According to transition-state theory on r2SCAN+rVV10, the reaction O-H* + Hf(MeCp)2Me(OMe) → O-Hf(MeCp)2Me* + MeOH (Hf(MeCp)2Me(OMe) = methoxo(methyl)bis(methylcyclopentadienyl)hafnium) on (0001)-oriented 4H-SiC whose topmost Si atoms each carry one OH (0.98 nm² cell, gas at 10 Pa) (remark: this method missed its lab check on sticking probabilities; on the hexagonally stacked one of this polytype's two terraces; with estimated vibrations) has a log10 of the net rate per site in s⁻¹, ignoring competing reactions (150 °C) of -15.4, a log10 of the net rate per site in s⁻¹, ignoring competing reactions (250 °C) of -13.3, a log10 of the net rate per site in s⁻¹, ignoring competing reactions (350 °C) of -11.9 and a log10 of the net rate per site in s⁻¹, ignoring competing reactions (450 °C) of -10.8.